Formula; Case; Functional; Remark; Result
lone O2 molecule on free-standing 2D 1H-MoS2 with one S vacancy in the top plane and one in the bottom plane, as close as possible; -; rev-vdW-DF2 on r2SCAN+rVV10 geometries; "r2SCAN+rVV10 missed its lab check on the few such cases measured; the molecule can also react with the sheet"; ΔE_ads in the physisorption well (negative when bound) -0.150 eV
atomic Si on the stepped Mo(321) surface; 1.8 Si atoms/nm², most stable site; BEEF-vdW on rescaled rev-vdW-DF2 geometries; the same calculation in rev-vdW-DF2 missed its lab check on pure metals; E_ads(Si) referenced to Si(s), negative if exothermic -1.49 eV
surface-bound B atom on a slab of CoSi2(110) with Co and Si in the top layer; B areal density 1.2 nm⁻², minimum-energy site; RPBE on rescaled rev-vdW-DF2 geometries; the same calculation in rev-vdW-DF2 missed its lab check on pure metals; boron adsorption energy ΔE_ads referenced to BH3(g) − 3/2 H2(g) (negative values are exothermic) -0.03 eV
one H2 molecule on free-standing graphene with a four-atom hole (one C and its three neighbours); -; RPBE-D3(0) on r2SCAN+rVV10 geometries; r2SCAN+rVV10 missed its lab check on the few such cases measured; ΔE_ads in the physisorption well (negative when bound) -0.058 eV
2×2 Al adatom structure of clean AlN(000-1); reaction AlCH3(g) → AlCH3* (adsorption of a growth species), 1.00 nm² slab cell; rev-vdW-DF2//r2SCAN+rVV10; not checked against measurements; energy change on adsorption ΔE -3.72 eV
atomic F on the Ru(10-10) surface; 1.4 F atoms/nm², most stable site; rev-vdW-DF2; this method missed its lab check on pure metals; F adsorption energy, reference gaseous HF minus one-half H2, negative = exothermic -0.68 eV
clean InAs(001)-β2(2×4); reaction GaCH3(g) → GaCH3* (adsorption of a growth species), 2.96 nm² cell; r2SCAN+rVV10; not checked against measurements; energy change on adsorption ΔE -2.01 eV
one Ar atom on free-standing graphene with a Stone-Wales defect; -; rev-vdW-DF2 on r2SCAN+rVV10 geometries; r2SCAN+rVV10 missed its lab check on the few such cases measured; ΔE_ads in the physisorption well (negative when bound) -0.099 eV
F adatom on the Si-terminated ZrSi2(021) surface; axes c < a < b, 1.6 F atoms/nm², most stable site; r2SCAN+rVV10 on rescaled rev-vdW-DF2 geometries; the same calculation in rev-vdW-DF2 missed its lab check on pure metals; F adsorption energy, reference gaseous HF minus one-half H2, negative = exothermic -1.55 eV
atomic B on the N-terminated ε-TaN(10-11) surface; B areal density 1.2 nm⁻², minimum-energy site; rev-vdW-DF2; this method missed its lab check on pure metals; boron adsorption energy ΔE_ads referenced to BH3(g) − 3/2 H2(g) (negative values are exothermic) -0.51 eV
one Cl2 molecule on free-standing monolayer h-BN with a triangular 16-atom hole (ten B and six N) whose 12 rim atoms are replaced by O; after relaxation the defect differs on its two sides, one called upper; HSE06-D3(BJ) on r2SCAN+rVV10 geometries; r2SCAN+rVV10 missed its lab check on the few such cases measured; adsorption energy (in its physisorption well on the way in from above, negative if bound) -0.227 eV
atomic C on the Al-terminated Al3Ta(110) surface; 1.4 C atoms/nm², most stable site; rev-vdW-DF2; this method missed its lab check on pure metals; energy of adsorption per C atom from CH4 gas, releasing 2 H2 to the gas phase (negative for an exothermic reaction) 2.65 eV
N adatom on the Al-terminated NiAl(100) surface; N areal density 1.5 nm⁻², minimum-energy site; rev-vdW-DF2; "this method missed its lab check on pure metals; the clean slab may be magnetic"; nitrogen adsorption energy ΔE_ads referenced to NH3(g) − 3/2 H2(g) (negative values are exothermic) -0.57 eV
atomic Si on the W(100) surface; 1.2 Si atoms/nm², most stable site; rev-vdW-DF2; this method missed its lab check on pure metals; E_ads(Si) referenced to Si(s), negative if exothermic -2.14 eV
clean GaSb(110); reaction P2(g) → P2* (adsorption of a growth species), 1.58 nm² cell; r2SCAN+rVV10; "not checked against measurements; includes a rearrangement of the surface"; energy change on adsorption ΔE -1.26 eV
clean GaAs(001)-c(4×4)α; reaction As4(g) → As4* (adsorption of a growth species), 1.28 nm² cell; HSE06-D3(BJ)//r2SCAN+rVV10; not checked against measurements; energy change on adsorption ΔE -1.59 eV
clean Si(111)-2×2 with adatoms; reaction GaCl(g) → GaCl* (adsorption of a growth species), 1.54 nm² cell; RPBE//r2SCAN+rVV10; "not checked against measurements; a bond of the slab itself opens"; energy change on adsorption ΔE -0.65 eV
atomic P on the stepped (211) facet of Ir; P areal density 1.4 nm⁻², minimum-energy site; RPBE on rescaled rev-vdW-DF2 geometries; the same calculation in rev-vdW-DF2 missed its lab check on pure metals; phosphorus adsorption energy ΔE_ads referenced to PH3(g) − 3/2 H2(g) (negative values are exothermic) -2.26 eV